Calculated properties

scandium bismuth ruthenium oxide ScBiRu$_{2}$O$_{6}$ (space group #146), neutral ruthenium vacancy defect (Vac$_\text{Ru}$) (site 1 of 2), 30-atom simulation cell by r2SCAN => mean outward relaxation of the nearest neighbours around the defect 0.137 Å, maximum host-atom displacement Δr$_{max}$ 1.529 Å
zirconium titanium vanadium sulfide Zr$_{2}$TiVS$_{8}$ (space group #164), neutral sulfur vacancy defect (Va$_\text{S}$) (site 1 of 4), 36-atom simulation cell by r2SCAN+D3(BJ) => mean outward relaxation of the nearest neighbours around the defect 0.346 Å, maximum host-atom displacement Δr$_{max}$ 0.368 Å
Au$_{2}$Ag intermetallic (space group #62), neutral silver-on-gold antisite (Ag$_\text{Au}$) (site 2 of 2), 24-atom simulation cell by r2SCAN => mean outward relaxation of the nearest neighbours around the defect -0.004 Å, maximum host-atom displacement Δr$_{max}$ 0.016 Å
MgPt$_{2}$Zn$_{2}$Ga$_{2}$ intermetallic (space group #166), neutral magnesium-on-gallium antisite (Mg$_\text{Ga}$), 28-atom simulation cell by r2SCAN => mean outward relaxation of the nearest neighbours around the defect 0.062 Å, maximum host-atom displacement Δr$_{max}$ 0.223 Å